DFT results

compound, case, method, remark, "kinetic isotope effect on the reverse rate, hydrogen over deuterium (at 125 °C)", "kinetic isotope effect on the reverse rate, hydrogen over deuterium (at 400 °C)"
Si dangling bond back-bonded to three N atoms near the interface of Si3N4 on the polar faces of Al0.25Ga0.75N, "5.1 Å into the amorphous Si3N4 from interface 2, the N face, (000-1), of Al0.25Ga0.75N against Si3N4, total charge 0, reaction: Si• + NH3 → Si-NH2 + H", r2SCAN + harmonic transition-state theory, "one path at one site in one model; the bonds that change differ from those named; only H's modes are counted, with one too many at the saddle; no tunnelling; not checked against measurements", 0.8, 0.9